MS2 gives KCuIn2Se4 (potassium copper indium selenide) (I-42m, no. 121) (remark: doubtful: it includes the strain energy of another functional's geometry) an energy of formation of -0.54 eV/atom.
PBEsol predicts that intermetallic TaAu6Ni2 (C2/m, no. 12) has an energy of formation of -0.05 eV/atom.